Within ωB97M-V//ωB97X-D3(BJ), the gas-phase dissociation Mo(CO)4(OH2)⁺ → Mo(CO)3(OH2)⁺ + CO (remark: not checked against measurements; far from the other functionals) is found to have a dissociation energy D_0 of 1.34 eV. the gas-phase reaction SiF3(NiPr2) → SiF3 + NiPr2 was studied in PBE0-D3(BJ), where its Si-N bond length to the leaving ligand in the reactant equals 1.673 Å, its sum of Wiberg-Mayer bond orders to the leaving ligand equals 0.91, its inverse compliance constant of the breaking bond equals 515 N/m, its Bader fragment charge of the leaving ligand before dissociation equals -0.73 e and its electronic dissociation energy to unrelaxed fragments equals 452 kJ mol⁻¹. the electron-attachment-induced fragmentation of vapor-phase TaCl₅(AsH₃) into TaCl₄(AsH₃)⁻ and neutral Cl was studied in ωB97M-V//ωB97X-D3(BJ) (remark: not checked against measurements), where its Eth (thermochemical, 0 K) equals 1.55 eV. C atoms randomly occupying interstitial sites in Ir (iridium) (#225) (2.9 per 100 lattice sites) was studied in GGA-PBEsol, where its typical spacing from one carbon atom to the closest other carbon atom equals 4.65 Å, its typical separation of C from its nearest Ir neighbour equals 2.03 Å and its typical spacing from one iridium atom to the closest other iridium atom equals 2.66 Å. The reaction O-H* + Ru(EtCp)(dmpd) → O-Ru(EtCp)* + Hdmpd (first ligand exchange; dmpd = 2,4-dimethylpentadienyl) on silanol-terminated SiO₂(101) in the α-cristobalite structure, αOH = 4.9 OH/nm² (single silanols only) (1.63 nm² cell) was studied in ωB97M-V//r2SCAN+rVV10 (remark: r2SCAN+rVV10 missed its lab check on barriers), where its Ea from the adsorbed state equals 1.13 eV, its ΔE‡ measured from the infinitely separated reactants equals 0.08 eV, its energy barrier of the reverse surface reaction, from adsorbed products equals 0.62 eV and its Ea,overall incl. desorption (largest energy increase from any state to a later one) equals 2.44 eV. w-Al₀.₆₇Sc₀.₃₃N:Ga with Ga at 16.7% of cation sites ((0001) film at +2% biaxial strain, one quasi-random Al24Sc16Ga8N48 cell, uniform polarization reversal through the layered hexagonal structure) was studied in r²SCAN (remark: not checked against measurements), where its ΔEsw (switching barrier) equals 163.9 meV per formula unit and its E_reversed − E_initial (dopants fixed in place) equals 2.6 meV per formula unit. Within rev-vdW-DF2 with HSE06 band edges, a La_Ge center in zinc-blende Ge₀.₅Si₀.₅ (#216) (with the pure elements as reservoirs) (remark: not converged with the cell's size; not checked against measurements) is found to have a formation energy with the Fermi level at midgap of 1.94 eV and a most stable charge state with the Fermi level at midgap of -1 e. Pd5Bi2 (C2/m) (r2SCAN structure, axes b < c < a) was studied in GGA-PBEsol, where its average carrier speed at the Fermi level equals 5.02 ×10⁵ m/s. the gas-phase abstraction WCl6 + SiCl3 → WCl5 + SiCl4 was studied in ωB97X-D3(BJ), where its Hirshfeld partial charge on the W atom of the first product equals 0.51 e, its d(Si–Cl) of the new bond in the second product equals 2.02 Å, its BO_Mayer(Si–Cl) of the new bond in product 2 equals 1.25 and its charge on the silicon centre in the second product by Hirshfeld partitioning equals 0.34 e. Within r2SCAN+rVV10, the reaction O-H* + ZnEt2 → O-ZnEt* + C2H6 (first ligand exchange) on hydroxylated wurtzite ZnO(0001), with 5.6 bridging OH per nm² (1.08 nm² cell) (remark: not checked against measurements; the polar slab has an unscreened field) is found to have an E_ads before reaction (negative = bound) of -1.46 eV, an energy of the separated products relative to the separated reactants, at the best site found of -1.53 eV and a pre-desorption reaction energy, from separated reactants to adsorbed products of -1.91 eV. Within HSE, intact Hf–O bond near the amorphous HfO₂/amorphous In₂O₃ interface (2.0 Å into the amorphous HfO2 from interface 1, total charge 0, reaction: Hf-O + H2 → Hf-H + H-O) (remark: one path at one site in one model; an end point may not be fully relaxed; not checked against measurements) is found to have an IS energy referenced to the separated reactants, neutral site and gas-phase H₂ of 0.58 eV. the aqueous reaction HF + Si(OH)3(OHf(OH)3) → Si(OH)4 + HfF(OH)3 (undissociated molecules at 1 mol/L in pure water, no explicit solvent) was studied in LC-ωPBE-D3(BJ)/SMD//B3LYP-D4 (remark: checked against only a few measurements; the continuum hydrates HF too weakly), where its ΔG at 25 °C equals -40.0 kJ mol⁻¹. An Y_B center in zinc-blende boron phosphide (#216) (neutral, Y relaxed off the site) was studied in r²SCAN, where its distance of the yttrium atom from its nominal lattice position equals 0.85 Å. the reaction cyclo[CH(SiCl)CHCHCHCH]* → (Cp)* + SiCl* on Si/Ti-terminated C54-TiSi2(131) (axes a < b < c) was studied in RPBE//rev-vdW-DF2 (remark: not checked against measurements), where its reaction energy for separately adsorbed reactants and products equals -1.38 eV. Within r2SCAN-D4//ωB97X-D3(BJ), gas-phase formation of the bare Y⁺ ion via e⁻ + Y(NH₂) → Y⁺ + NH₂ + 2e⁻ (remark: not checked against measurements; a ground state's spin is unsure) is found to have an Eth (thermochemical, 0 K) of 10.08 eV. Mg replacing Al in the Mo(110) / a-Al₂O₃ / Mo(110) stack with 6.2 O atoms per nm² in excess (2.5 Å from the electrode's outer plane at interface 1, at a site bonded to 5 O, 8.9×10¹³ per cm²) was studied in r²SCAN (remark: one site in one model; not checked against measurements), where its formation energy at the electrode's Fermi level (against hcp Mg and fcc Al) equals 0.44 eV. Within harmonic transition-state theory on r2SCAN+rVV10//rev-vdW-DF2, the reaction Mo((CH3)3CN)2(N(CH3)2)(NH2)* → Mo((CH3)3CN)2(NH2)* + N(CH3)2* on Mo/N-terminated β-Mo2N(001) (remark: the same calculation in rev-vdW-DF2 missed its lab check on barriers; the program warned about an electronic state) is found to have a log10(k1/s⁻¹), forward step, T = 200 °C of 0.1, a log10(k1/s⁻¹), forward step, T = 300 °C of 2.5, a log10(k1/s⁻¹), forward step, T = 400 °C of 4.2 and a log10 kb (s⁻¹ per site, unit coverages) at 300 °C of 7.6. Li-doped, O-deficient tetragonal ZrO₂ (P42/nmc) with Li on 6.25% of cation sites and compensating vacancies on 4.69% of O sites (stress-free, one quasi-random Zr30Li2O61 cell) was studied in GGA-PBEsol (remark: the same calculation in r2SCAN+rVV10 missed its lab check; the tetragonal cell has distorted in this method), where its E − E_mono equals 1.6 meV per formula unit. Within r²SCAN, an O atom (bonded to 3 In; 3.83 Å from the defect) at an O vacancy holding two H (charge 0; as two H on metals; the missing O was bonded to 3 In; nearest metals In at 1.7 Å, In at 2.3 Å, In at 2.3 Å, In at 3.1 Å and In at 3.6 Å) in amorphous 10:1:1 indium-gallium-zinc oxide (remark: not checked against measurements; a learned potential made the glass; with the core hole its sign may differ) is found to have an initial-state O 1s core-level binding energy shift relative to the O average in the defect-free film of 0.11 eV and an initial-state O 1s core-level binding energy shift relative to the same atom in the defect-free structure of 0.23 eV. aqueous Si–N bond cleavage in Si(NH₂)₃-N(SiH₃)₂ (Si3N4 cluster model) by H2O with the assistance of H₃PO₄ (3 further explicit waters, etchant at 1 mol/L, associative path) was studied in PBE0-D3(BJ)/SMD//B3LYP-D4 (remark: this method missed its lab check), where its ΔG(separated reactants → reactant complex) at 25 °C equals -13.2 kJ mol⁻¹, its G_rel of the 1st TS (forming Si–O bond, 25 °C, zero at separated reactants) equals 7.9 kJ mol⁻¹, its relative free energy ΔG of the adduct IM1 at 25 °C (separated reactants taken as zero) equals -14.2 kJ mol⁻¹, its Gibbs free energy change from the isolated reactants to the second transition state (involving 2 H transfers) at 25 °C equals -13.5 kJ mol⁻¹, its second-intermediate free energy referenced to the free reactants (adduct, 25 °C) equals -67.2 kJ mol⁻¹ and its ΔG(INT3, adduct) vs. separated reactants at 25 °C equals -49.2 kJ mol⁻¹. the dissociation of ZrHF₃ into ZrF₃ and H in the gas phase was studied in B2GP-PLYP-D3(BJ)//ωB97X-D3(BJ) (remark: not checked against measurements), where its 0 K bond dissociation energy equals 3.06 eV. CsCl-type IrAl (r2SCAN structure) was studied in LAK, where its average carrier speed at the Fermi level equals 9.09 ×10⁵ m/s. Within HSE, defect complex of Sn_Zn and H near the interface of amorphous Al₂O₃ on amorphous InGaZn₄O₇ (6.8 Å into the amorphous InGaZn4O7 from interface 1) (remark: one site in one model) is found to have a total spin magnetisation in charge state +3 of 0.00 μB. Within HSE06 on r2SCAN geometries, an O atom (bonded to 1 In, 1 Ga and 2 Zn; 2.42 Å from the defect) at an O vacancy holding one H (charge -1; as H on metal; the missing O was bonded to 2 In and 1 Zn; nearest metals In at 2.0 Å, In at 2.1 Å, Zn at 2.4 Å, Ga at 2.8 Å and Ga at 2.9 Å) in amorphous InGaZnO4 (remark: such values missed their lab check; a learned potential made the glass; metals trap two of the electrons, and in HSE06 such forms are almost never as stable as charge +1) is found to have a nuclear quadrupole coupling constant C_Q of ¹⁷O of 2.87 MHz.